{"formula": "GaPtZr", "sg": "P-62c, #190", "case": "r2SCAN structure", "xc": "HSE06", "mean Fermi velocity vF [×10⁵ m/s]": 2.93}
{"formula": "Au4Ca3", "sg": "R-3, #148", "case": "r2SCAN structure", "xc": "r²SCAN + SOC", "mean Fermi velocity vF [×10⁵ m/s]": 4.92}
{"formula": "rocksalt HgTe", "sg": "Fm-3m, #225", "case": "r2SCAN structure", "xc": "r²SCAN + SOC", "remark": "without dispersion, so weakly bound layers or chains may lie too far apart; the lattice has imaginary phonons at 295 K in one or more functionals", "mean Fermi velocity vF [×10⁵ m/s]": 9.23}
{"formula": "Sn7La3", "sg": "Cmmm, #65", "case": "r2SCAN structure, axes a < c < b", "xc": "LAK", "mean Fermi velocity vF [×10⁵ m/s]": 6.35}
{"formula": "Ni3Mg2Si", "sg": "R-3m, #166", "case": "r2SCAN structure", "xc": "r2SCAN", "mean Fermi velocity vF [×10⁵ m/s]": 4.67}
{"formula": "C14 Laves phase Re2Y", "case": "r2SCAN structure", "xc": "HSE06", "mean Fermi velocity vF [×10⁵ m/s]": 5.32}
{"formula": "AgAuCd2", "sg": "Fm-3m", "case": "r2SCAN structure", "xc": "r²SCAN + SOC", "remark": "the lattice has imaginary phonons at 295 K in one or more functionals", "mean Fermi velocity vF [×10⁵ m/s]": 14.9}
{"formula": "ZnHf5Sb3", "sg": "P6_3/mcm, #193", "case": "r2SCAN structure", "xc": "LAK", "mean Fermi velocity vF [×10⁵ m/s]": 4.21}
{"formula": "beta-Ta2H", "case": "r2SCAN structure, axes a < b < c", "xc": "r2SCAN", "mean Fermi velocity vF [×10⁵ m/s]": 6.58}
{"formula": "Zr5Pb3", "sg": "P63/mcm", "case": "r2SCAN structure", "xc": "r2SCAN", "mean Fermi velocity vF [×10⁵ m/s]": 3.42}
{"formula": "HfRh", "sg": "Pm-3m", "case": "r2SCAN structure", "xc": "r²SCAN + SOC", "remark": "the lattice has imaginary phonons at 295 K in one or more functionals", "mean Fermi velocity vF [×10⁵ m/s]": 6.13}
{"formula": "NbPS", "sg": "Immm", "case": "r2SCAN structure, axes a < b < c", "xc": "PBEsol", "mean Fermi velocity vF [×10⁵ m/s]": 3.13}
{"formula": "Cu2MgLa2", "sg": "P4/mbm, #127", "case": "r2SCAN structure", "xc": "r2SCAN", "mean Fermi velocity vF [×10⁵ m/s]": 3.66}
{"formula": "Mo3S4", "sg": "R-3", "case": "r2SCAN structure", "xc": "r2SCAN", "mean Fermi velocity vF [×10⁵ m/s]": 2.02}
{"formula": "Rh2BaP2", "sg": "I4/mmm, #139", "case": "r2SCAN structure", "xc": "r2SCAN", "mean Fermi velocity vF [×10⁵ m/s]": 4.99}
{"formula": "Pt2LaB2C", "sg": "I4/mmm, #139", "case": "r2SCAN structure", "xc": "LAK", "mean Fermi velocity vF [×10⁵ m/s]": 6.38}
{"formula": "CrB-type VB", "sg": "Cmcm, #63", "case": "r2SCAN structure, axes c < a < b", "xc": "r2SCAN", "mean Fermi velocity vF [×10⁵ m/s]": 4.68}
{"formula": "TlHg3", "sg": "Pm-3m, #221", "case": "r2SCAN structure", "xc": "HSE06", "mean Fermi velocity vF [×10⁵ m/s]": 14.5}
{"formula": "NiAs-type BiPt", "case": "r2SCAN structure", "xc": "LAK", "mean Fermi velocity vF [×10⁵ m/s]": 10.7}
{"formula": "Rh2BaGe2", "sg": "I4/mmm, #139", "case": "r2SCAN structure", "xc": "PBEsol", "mean Fermi velocity vF [×10⁵ m/s]": 5.95}
{"formula": "Cd2Ca", "sg": "P6_3/mmc, #194", "case": "r2SCAN structure", "xc": "LAK", "mean Fermi velocity vF [×10⁵ m/s]": 6.99}
{"formula": "delta-YH2", "case": "r2SCAN structure", "xc": "r2SCAN", "mean Fermi velocity vF [×10⁵ m/s]": 6.93}
{"formula": "Cu2LaSi2", "sg": "I4/mmm, #139", "case": "r2SCAN structure", "xc": "LAK", "mean Fermi velocity vF [×10⁵ m/s]": 7.85}
{"formula": "Heusler InTiCu2", "case": "r2SCAN structure", "xc": "HSE06", "mean Fermi velocity vF [×10⁵ m/s]": 6.25}